Compound	Symmetry	System	Theory	Remark	Substitution energy E_sub [eV]
Ta2Nb3CN4	P-6m2	B substituting for N (next to 3 Nb and 3 Ta), 1 in 16	r2SCAN meta-GGA	-	3.59
K₂PbZrTe₄	P2/m	substitutional Ti on the Zr site (TiZr), 1-in-4 replacement	r²SCAN+rVV10	-	1.19
Hg3Zn4Te7	Cm	Ag substituting for Zn (site 1 of 4), 1 in 12	HSE06 hybrid DFT	doubtful: it includes the strain energy of another functional's geometry	1.39
CaSb₂	Fddd	substitutional Bi on the Sb site (BiSb) (next to 4 Ca and 8 Sb), 1-in-16 replacement	DFT (PBEsol)	-	0.09
Al3PAs2	P63mc	Si substituting for As (site 1 of 2), 1 in 16	DFT-LDA	doubtful: it includes the strain energy of another functional's geometry	2.09
chalcopyrite CuInS₂	-	substitutional Rh on the Cu site (RhCu), 1-in-8 replacement	r²SCAN+D3(BJ)	doubtful: the run may have ended in a false, metastable or unconverged electronic or spin state	1.71
AgCu₄Sn	F4̄3m	substitutional Sb on the Sn site (SbSn), 1-in-4 replacement	vdW-DF-C09	doubtful: it includes the strain energy of another functional's geometry	0.33
YRh2NiB	P2/m	O substituting for B, 1 in 6	SOGGA	doubtful: it includes the strain energy of another functional's geometry	1.77
Nb₃Mo₄	R3̄	substitutional Ta on the Nb site (TaNb), 1-in-12 replacement	r²SCAN+SOC	doubtful: it includes the strain energy of another functional's geometry	-0.16
MgCd₂HgTe₄	Pm	substitutional Ag on the Mg site (AgMg), 1-in-4 replacement	r2SCAN meta-GGA	doubtful	2.44
PdGeS	Pca2₁	substitutional P on the Ge site (PGe), 1-in-8 replacement	SevenNet-0 (machine-learned potential)	-	0.10
MgMoN₂	P6₃/mmc	substitutional Sn on the Mg site (SnMg), 1-in-8 replacement	HSE06 hybrid DFT	doubtful: it includes the strain energy of another functional's geometry	6.43